Formula; Space group; System; Method; Remark; Result
Mg-Zr-Ir-In compound MgZrIrIn; F4̄3m, #216; +3% uniaxial strain along [110], other dimensions held; r2SCAN meta-GGA; -; "average distance from each atom to its closest neighbor 2.848 angstrom; minimum distance from Ir to its nearest neighbors 2.839 angstrom; maximum distance from Ir to its first-shell neighbors 2.931 angstrom"
Ca-Cd-Sn compound CaCdSn; P6₃mc, #186; on the lattice of SrCdSn; DFT (PBEsol); -; "average distance from each atom to its closest neighbor 3.054 angstrom; mean Ca-site bond distance (CN = 14) 3.561 angstrom"
AgScGeO₄; I4̄, #82; on the lattice of AgAlGeO4; r2SCAN meta-GGA; -; "average distance from each atom to its closest neighbor 1.841 angstrom; mean Sc-site bond distance (CN = 4) 1.947 angstrom"
Sr₃Ga₂SnSi (strontium gallium tin silicide); Imm2, #44; +0.75% shear strain between [001] and [100]; r2SCAN meta-GGA; -; "average distance from each atom to its closest neighbor 2.878 angstrom; minimum distance from Sn to its nearest neighbors 2.662 angstrom; maximum distance from Sn to its first-shell neighbors 2.668 angstrom"
LiMgGaO₃ (lithium magnesium gallium oxide); Imm2, #44; on the lattice of LiMgInO3; r2SCAN meta-GGA; -; "average distance from each atom to its closest neighbor 2.087 angstrom; mean Ga-site bond distance (CN = 6) 2.089 angstrom"
Hf-Ti-In compound Hf₃TiIn; Imm2, #44; +3% uniaxial strain along [100], other dimensions held; r2SCAN meta-GGA; -; "average distance from each atom to its closest neighbor 3.013 angstrom; minimum distance from In to its nearest neighbors 3.096 angstrom; maximum distance from In to its first-shell neighbors 3.355 angstrom"
Ca-Pt-Au-In compound CaPtAuIn; R3m, #160; on the lattice of SrPtAuIn; r2SCAN meta-GGA; -; "average distance from each atom to its closest neighbor 2.831 angstrom; mean Ca-site bond distance (CN = 14) 3.514 angstrom"
Sr4SiGeO8; F222; +0.75% shear strain between [100] and [001]; HSE06 hybrid DFT; -; "average distance from each atom to its closest neighbor 1.924 angstrom; minimum distance from O to its nearest neighbors 1.648 angstrom; maximum distance from O to its first-shell neighbors 1.758 angstrom"
Cs₂AgBr (cesium silver bromide); P4/mmm, #123; on the lattice of Cs2AgI; HSE06 hybrid DFT; -; "average distance from each atom to its closest neighbor 3.964 angstrom; mean Br-site bond distance (CN = 8) 3.921 angstrom"
Cd₃Te₂Cl₂; I2₁3, #199; on the lattice of Hg3Te2Cl2; r2SCAN meta-GGA; -; "average distance from each atom to its closest neighbor 2.753 angstrom; mean Cd-site bond distance (CN = 4) 2.761 angstrom"
IrSnTe (iridium tin telluride); P2₁/c, #14; on the lattice of IrSnSe; r2SCAN meta-GGA; -; "average distance from each atom to its closest neighbor 2.558 angstrom; mean Te-site bond distance (CN = 4) 2.608 angstrom"
Zr-Au-Zn compound ZrAuZn₂; Fm3̄m, #225; on the lattice of TiAuZn2; r2SCAN meta-GGA; -; "average distance from each atom to its closest neighbor 2.696 angstrom; mean Zr-site bond distance (CN = 8) 2.696 angstrom"
ordered In₀.₂₅Al₀.₇₅P₀.₂₅Sb₀.₇₅; R3m, #160; on the lattice of GaAl3PSb3; r2SCAN meta-GGA; -; "average distance from each atom to its closest neighbor 2.540 angstrom; mean In-site bond distance (CN = 4) 2.628 angstrom"
Mn₂GeS₄; I4̄2m, #121; on the lattice of Mn2GeSe4; DFT (PBEsol); -; "average distance from each atom to its closest neighbor 2.310 angstrom; mean S-site bond distance (CN = 3) 2.352 angstrom"
Rb₂PdF₃Cl; Amm2, #38; +6.75% shear strain between [001] and [010]; HSE06 hybrid DFT; -; "average distance from each atom to its closest neighbor 2.281 angstrom; minimum distance from Rb to its nearest neighbors 2.850 angstrom; maximum distance from Rb to its first-shell neighbors 3.039 angstrom"
ordered W₀.₅Mo₀.₅S₂; P6̄m2, #187; -3% uniaxial strain along [11-20], other dimensions held; r2SCAN+D3(BJ); -; "average distance from each atom to its closest neighbor 2.385 angstrom; minimum distance from S to its nearest neighbors 2.382 angstrom; maximum distance from S to its first-shell neighbors 2.408 angstrom"
TaV₃CN₃; P4mm, #99; on the lattice of TaNb3CN3; r2SCAN meta-GGA; doubtful; "average distance from each atom to its closest neighbor 2.113 angstrom; mean V-site bond distance (CN = 6) 2.231 angstrom"
monoclinic aluminium niobate; C2/m, #12; +2% biaxial strain in the (001) plane, other dimensions held; r2SCAN meta-GGA; -; "average distance from each atom to its closest neighbor 1.878 angstrom; minimum distance from O to its nearest neighbors 1.798 angstrom; maximum distance from O to its first-shell neighbors 2.201 angstrom"
Mg3Ti2Ru; P4/mmm; on the lattice of Mg3Sc2Ru; r2SCAN meta-GGA; -; "average distance from each atom to its closest neighbor 2.934 angstrom; mean Ti-site bond distance (CN = 13) 3.012 angstrom"
BaIn₂O₄ (barium indium oxide); I4₁/amd, #141; on the lattice of BaAu2O4; r2SCAN meta-GGA; -; "average distance from each atom to its closest neighbor 2.219 angstrom; mean In-site bond distance (CN = 4) 2.184 angstrom"
CoInO₄ (cobalt indium oxide); P2₁/c, #14; on the lattice of IrInO4; r2SCAN meta-GGA; -; "average distance from each atom to its closest neighbor 1.926 angstrom; mean Co-site bond distance (CN = 6) 1.905 angstrom"
ordered Ga₀.₇₅Al₀.₂₅As₀.₇₅Sb₀.₂₅; R3m, #160; +1.2% shear strain between [0001] and [1-100]; r2SCAN meta-GGA; -; "average distance from each atom to its closest neighbor 2.474 angstrom; minimum distance from Sb to its nearest neighbors 2.565 angstrom; maximum distance from Sb to its first-shell neighbors 2.665 angstrom"
hexagonal Sb2Te; P-3m1; +1.5% biaxial strain in the (10-10) plane, other dimensions held; r2SCAN+D3(BJ); -; "average distance from each atom to its closest neighbor 2.983 angstrom; minimum distance from Sb to its nearest neighbors 2.915 angstrom; maximum distance from Sb to its first-shell neighbors 3.185 angstrom"
In₂B₄As₃Bi₃; P3m1, #156; on the lattice of In2B4As3Sb3; r2SCAN meta-GGA; -; "average distance from each atom to its closest neighbor 2.275 angstrom; average distance from the Bi site to its first coordination shell 2.343 angstrom"